Simulation summary

formula & symmetry & case & theory & remark & work function [eV] & lab value \\
\hline
hcp Au & P6_3/mmc, #194 & (0001) surface plane, 21.9 Å slab & DFT (PBE) & doubtful: the k-mesh, or the interpolation on it, may be too coarse & 5.32 & Au (Fm-3m): work function = 5.3 eV (approximate value) \\
RhPb2 & I4/mcm, #140 & (101) surface plane, 8.9 Å slab & DFT (PBEsol) & - & 4.07 & - \\
full-Heusler Co2FeAl & - & (110) surface plane, 8.0 Å slab & DFT (PBE) & - & 4.54 & - \\
WGeSi & I4mm, #107 & (110) surface plane, 9.3 Å slab & DFT (PBE) & - & 4.37 & - \\
IrAl3 & P6_3/mmc, #194 & (11-20) surface plane, 4.3 Å slab & DFT (LDA) & - & 4.51 & - \\
NbSSe & - & neutral Nb monovacancy in a sheet, supercell size: 36 atoms & DFT (PBEsol) & doubtful & 5.80 & - \\
Nb2W2S4Te3Se & - & sheet & PBEsol+SOC & doubtful & 5.60 & - \\
Nb3CN2 & Immm, #71 & (001) surface plane, 9.5 Å slab & DFT (PBEsol) & - & 3.51 & - \\
orthorhombic PtSi & Pnma & (010) surface, 7.2 Å film & DFT (PBE) & - & 4.95 & PtSi (Pnma): work function = 5.4 eV (300 K) \\
NiAs-type SnCu & P63/mmc & (10-10) surface, 7.3 Å film & DFT (PBE) & - & 4.19 & - \\
TiTaNbC3 & Imm2, #44 & (010) surface plane, 8.8 Å slab & DFT (r2SCAN) & - & 3.60 & - \\
Sr & - & (10-10) film, ≈7 Å thick, Sr → La substitution at the outermost Sr sites & vdW-DF2 & - & 1.43 & - \\
HfZr2CN2 & Immm, #71 & (001) surface plane, 14.7 Å slab & r²SCAN+rVV10 & - & 2.45 & - \\
BaAl4 & I4/mmm, #139 & (100) surface plane, 6.8 Å slab & WC & - & 3.28 & - \\
ZrGeSi & F222, #22 & (110) surface plane, 6.6 Å slab & DFT (PBEsol) & - & 3.93 & - \\
AgSn2 & I4/mmm, #139 & (110) surface plane, 4.6 Å slab & DFT (PBEsol) & - & 4.28 & - \\